{"formula": "β-Ga2O3 (C2/m) with Ce on 2.5% of the Ga sites (9.5×10²⁰ cm⁻³)", "case": "periodic array of neutral dopants, site beside 6 O, at the undoped r2SCAN lattice", "xc": "r2SCAN meta-GGA", "remark": "the same calculation in HSE06 missed its lab check; dopant states pin the Fermi level, so the carrier count is an estimate", "relative change in optical effective mass due to spin-orbit coupling for the undoped host with rigid bands at the same electron density [%]": 0.0}
{"formula": "interstitial hydrogen at the commensurate Ru(0001)/NiAl(110) interface", "case": "one solute atom per 0.93 nm², matched at 8:15 surface cells, rotated by 30°, Ru strained by -0.2% and -2.2%", "xc": "r2SCAN meta-GGA", "remark": "not checked against measurements; an idealized interface, with no sites tried inside the Ru; the conductor would break within itself first", "free-surface segregation energy from an interstitial site in bulk NiAl (negative if bound) (solute on the Ru fracture surface) [eV]": -1.36}